Simulation summary

HSE06 gives clinopyroxene CaMgGe$_{2}$O$_{6}$ a theoretical E$_{g}$ (direct) of 5.29 eV.

r2SCAN gives the (1 1 1) surface plane of Cu$_{3}$GeO$_{4}$ (space group C2/m) a γ$_{surf}$ of 0.86 J m-2.

r2SCAN predicts that AlVO4 (space group Cmcm) (no spin) has a cell volume per atom of 10.8 A^3/atom.

r2SCAN+rVV10 gives MnAuNbS$_{4}$ (space group Imma) a largest site-resolved magnetic moment of 3.97 Bohr magnetons, a net magnetization of 0.00 T, a magnitude of the spin polarisation P at the Fermi energy of 0.00 % and a min(E$_{non}$-FM) − E$_{FM}$ of -4 meV per magnetic atom.

r2SCAN gives CuHgO$_{2}$ (space group I4$_{1}$/a) a net spin moment of 0.00 μB/atom.

r2SCAN gives NiAlGe2 (space group Cmce) a density of 6.31 g/cm³, a decomposition energy ΔE$_{d}$ (compound minus competing phases) of 205 meV/atom, a cohesion energy of 4.13 eV/atom and a DOS at the Fermi level of 0.29 per eV per atom.

r2SCAN predicts that Cu$_{2}$TaAl (space group Cm) has a density of 10.07 g/cm³, a decomposition energy ΔE$_{d}$ (compound minus competing phases) of 86 meV/atom, a cohesion energy of 5.00 eV/atom and a DOS at the Fermi level of 0.51 per eV per atom.

HSE06+D3 gives VSe$_{2}$ (space group Pa$\bar{3}$) a theoretical E$_{g}$ (direct) of 1.82 eV, a density of 5.98 g/cm³ and a decomposition energy ΔE$_{d}$ (compound minus competing phases) of -70 meV/atom.

r2SCAN predicts that Mg$_{2}$IrO$_{4}$ (space group C222$_{1}$) (spin polarization neglected) has a density of 6.69 g/cm³ and a cohesion energy of 5.17 eV/atom.

r2SCAN predicts that BiGaO$_{3}$ (space group Pmc2$_{1}$) has a cell volume per atom of 13.0 A^3/atom.

r2SCAN predicts that Zr$_{3}$Cu$_{5}$ (space group Cmcm) has a theoretical energy band gap of 0.00 eV.

r2SCAN+U predicts that Co2CrOsO6 (space group R-3) has a shear modulus G of 99 GPa and a Young's modulus of 256 GPa.

r2SCAN+rVV10 gives GeSb2Po2Te2 (space group R-3m) a cell volume per atom of 31.8 A^3/atom.

r2SCAN predicts that La$_{2}$Zn$_{2}$BN$_{3}$ (space group Immm) has a formation enthalpy of -0.99 eV/atom.

r2SCAN gives PuCmFe4 (space group R-3m) a K$_{0}$ of 101 GPa.

r2SCAN+rVV10 predicts that Zr$_{2}$Ta$_{6}$O$_{19}$ (space group P6$_{3}$/mcm) has a net spin moment of 0.00 μB/atom.